First-principles data

Formula  Space group  Case  Method  Computed band gap Eg [eV]
BiSbSeTe2  No. 160  -  HSE  0.47
PtRu5(010) slab  No. 59  19.3-Å-thick slab  r²SCAN  0.00
FeNi(10-11) slab  No. 166  8.5-Å-thick slab  r²SCAN  0.00
In2Sb4Se6Te3  -  sheet  HSE  0.67